Computed values

Within r²SCAN+rVV10, P₂S₇ [P2₁/c] is found to have a linear pressure coefficient of E_g of -90.4 meV/GPa, a theoretical band gap volume deformation potential of 1.10 eV, a theoretical derivative of the smallest direct gap with respect to ln V of 1.13 eV and a K of 12.1 GPa. Within DFT (r2SCAN), K₂Be(SO₄)₂·2H₂O [P2₁/c] is found to have a linear pressure coefficient of E_g of 135 meV/GPa, a theoretical band gap volume deformation potential of -4.04 eV, a theoretical derivative of the smallest direct gap with respect to ln V of -4.09 eV and a K of 29.9 GPa. C16H8S3 [Pmn21] was studied in r²SCAN+rVV10, where its linear pressure coefficient of E_g equals -170 meV/GPa, its theoretical band gap volume deformation potential equals 2.15 eV, its theoretical derivative of the smallest direct gap with respect to ln V equals 0.12 eV and its K equals 12.6 GPa. Within DFT (r2SCAN), CuScS2 [P2/m] is found to have a linear pressure coefficient of E_g of -30.6 meV/GPa, a theoretical band gap volume deformation potential of 2.41 eV, a theoretical derivative of the smallest direct gap with respect to ln V of 0.51 eV and a K of 78.9 GPa. Within DFT (r2SCAN), ScCuSe₂ [P3m1] is found to have a linear pressure coefficient of E_g of -18.7 meV/GPa, a theoretical band gap volume deformation potential of 1.42 eV, a theoretical derivative of the smallest direct gap with respect to ln V of 0.06 eV and a K of 76.1 GPa. Within r²SCAN+rVV10, NiY₆I₁₀ [P-1] is found to have a linear pressure coefficient of E_g of -95.3 meV/GPa, a theoretical band gap volume deformation potential of 2.07 eV, a theoretical derivative of the smallest direct gap with respect to ln V of 2.08 eV and a K of 21.8 GPa. ScInW2O8 [P-3m1] was studied in r²SCAN+U, where its linear pressure coefficient of E_g equals -269 meV/GPa, its theoretical band gap volume deformation potential equals 8.86 eV, its theoretical derivative of the smallest direct gap with respect to ln V equals 8.77 eV and its K equals 33.0 GPa. Within DFT (r2SCAN), Zn3(BO3)2 [P-1] is found to have a linear pressure coefficient of E_g of 51.0 meV/GPa, a theoretical band gap volume deformation potential of -3.34 eV, a theoretical derivative of the smallest direct gap with respect to ln V of -3.34 eV and a K of 65.4 GPa. Within DFT (r2SCAN), olivine-type lithium zinc bromide is found to have a linear pressure coefficient of E_g of 21.0 meV/GPa, a theoretical band gap volume deformation potential of -0.43 eV, a theoretical derivative of the smallest direct gap with respect to ln V of -0.43 eV and a K of 20.6 GPa. Mn₂SrS₄ [Fdd2] was studied in DFT (r2SCAN), where its linear pressure coefficient of E_g equals -0.4 meV/GPa, its theoretical band gap volume deformation potential equals 0.02 eV, its theoretical derivative of the smallest direct gap with respect to ln V equals -0.23 eV, its d(log moment)/d(log volume) equals 0.28 and its K equals 49.6 GPa. RhAgSe₂ [R-3m] was studied in DFT (r2SCAN), where its linear pressure coefficient of E_g equals -22.7 meV/GPa, its theoretical band gap volume deformation potential equals 1.74 eV, its theoretical derivative of the smallest direct gap with respect to ln V equals 0.60 eV and its K equals 76.6 GPa. PtPdS₂ [Pmmm] was studied in DFT (r2SCAN), where its linear pressure coefficient of E_g equals 12.6 meV/GPa, its theoretical band gap volume deformation potential equals -1.47 eV and its K equals 117 GPa.